Simulation summary

Q: What does rev-vdW-DF2 with spin-orbit coupling give for 8-layer MoSe$_{2}$ with AbA BcB CaC AbA BcB CaC AbA BcB stacking (sites lettered from the bottom, anions in capitals) (remark: not checked against measurements)?
A: The site-averaged electrostatic potential difference φ_2 − φ_1 (layers indexed bottom to top) is -44.0 mV, the site-averaged electrostatic potential difference φ_3 − φ_2 (layers indexed bottom to top) is -55.1 mV, the site-averaged electrostatic potential difference φ_4 − φ_3 (layers indexed bottom to top) is -55.0 mV, the site-averaged electrostatic potential difference φ_5 − φ_4 (layers indexed bottom to top) is -54.9 mV, the site-averaged electrostatic potential difference φ_6 − φ_5 (layers indexed bottom to top) is -54.9 mV and the site-averaged electrostatic potential difference φ_7 − φ_6 (layers indexed bottom to top) is -55.2 mV.

Task: estimate the ωB97M-V/SMD//B3LYP-D4 with 12 explicit outer waters result for the monoanion [ZrCl$_{3}$(OH)$_{2}$(H$_{2}$O)]⁻ in water solution (octahedral, singlet).
Answer: total IAO charge on the outer water molecules -0.05 e

Q: What does HSE06 on r²SCAN geometries give for an In atom (bonded to 5 O; 2.60 Å from the defect) at interstitial H (charge -1; as a hydroxyl; nearest metals In at 2.6 Å, In at 2.7 Å, In at 3.0 Å, In at 3.2 Å and In at 3.2 Å) in amorphous In$_{2}$O$_{3}$ (remark: such values missed their lab check, which had only other elements; a learned potential made the glass; it may ionize in a larger cell; metals trap two of the electrons, and in HSE06 such forms are almost never as stable as charge +1; includes a lasting rearrangement of the glass)?
A: The ¹¹⁵In quadrupolar coupling constant C_Q is 267 MHz.

Q: What does HSE06 give for a C dopant on an O site paired with a C dopant on an O site in quartz (silica) (space group P3$_{2}$21, #154) (charge +1, spin 1/2, about C1 symmetry, nucleus: Si with 3 O at 1.59 to 1.60 Å and 1 C at 1.88 Å, 3.08 Å from the atom with the most spin) (remark: this charge is never the stable one)?
A: The N↑ − N↓ in the atom's Voronoi cell is 0.042 electrons, the integrated s spin density inside the atomic PAW sphere is 0.010 electrons, the p-orbital spin population in the atom's PAW sphere is 0.019 electrons and the N$_{d}$↑ − N$_{d}$↓ in the atom's PAW sphere is 0.008 electrons.